Simulation summary

crystal  space group  case  functional  theoretical bandgap energy [eV]
CaPtAs$_2$O$_8$  No. 12  +1% biaxial strain in the (001) plane  HSE  3.2
RbSnAs  No. 160  -  HSE12  1.1
GeSi$_5$C$_6$  No. 157  -  DFT-LDA  2.3
RuPdO$_2$  No. 166  -  HISS+SOC  0.0
Au$_3$VS$_3$Se  No. 160  -  DSH  1.7
BeZnSe2  I-42d  -  HSE  3.6
ZrVBr6  P-31m  -  HSE06+D3(BJ)  2.4
ZrNbMoP$_3$  No. 146  -  HSE  0.0